First-principles data

WC predicts that substitutional Cr on the Sn site in Sr2SnO4 (P42/ncm) (1 of 4 replaced) (remark: doubtful: it includes the strain energy of another functional's geometry) has an energy of substitution of -0.98 eV.